Within B3LYP-D4/C-PCM with 12 explicit outer waters, [Pd(C$_6$H$_5$N$_3$)(H$_2$O)$_3$]²⁺(aq) (square planar, singlet, ligand bound by 1 ring N, protonated at ring N; ligand, in any protonation state: benzotriazole) is found to have an average distance from palladium to the nitrogen donor in the ligand's ring of 1.985 angstrom, an average palladium–water bond length of 2.050 angstrom, a total number of HBs donated to the outer solvating waters of 7 and a number of hydrogen bonds donated to the solute by outer-shell water molecules of 1. Within B3LYP-D4/C-PCM with 12 explicit outer waters, the monocation [Pd(C$_3$H$_4$N$_2$)(OH)(H$_2$O)$_2$]⁺ in water solution (square planar, singlet, ligand bound by 1 ring N, protonated at ring N; ligand, in any protonation state: imidazole) is found to have an average distance from palladium to the nitrogen donor in the ligand's ring of 1.988 angstrom, a mean Pd–O(hydroxo) distance of 1.996 angstrom, an average palladium–water bond length of 2.083 angstrom, a total number of HBs donated to the outer solvating waters of 6 and a number of hydrogen bonds donated to the solute by outer-shell water molecules of 4.